## amorphous InGaZnO4 (cooled at 270 K/ps), Zn atom (bonded to 4 O and 1 H; to 4 O without the defect; 1.93 Å from the defect) at an O vacancy holding one H (charge -1; as H on metal; the missing O was bonded to 2 In, 1 Ga and 1 Zn; nearest metals Ga at 1.8 Å, Zn at 1.9 Å, In at 2.3 Å, In at 3.5 Å and In at 3.6 Å)
r²SCAN results
remark: not checked against measurements; a learned potential made the glass; metals trap two of the electrons, and in HSE06 such forms are almost never as stable as charge +1; includes a lasting rearrangement of the glass; without the cell's charged background, about 0.2 eV higher per unit of positive charge; with the core hole its sign may differ
initial-state Zn 1s core-level binding energy shift relative to the Zn average in the defect-free film: 0.20 eV
initial-state ΔBE(Zn 1s) vs. the same atom without the defect: 0.15 eV